Crystal & Symmetry & Case & Functional & Surface energy per unit area [J/m²] \\
\hline
monoclinic KCaBrI2 & P21/m & (010) surface, 9.1 Å slab & r2SCAN & 0.2 \\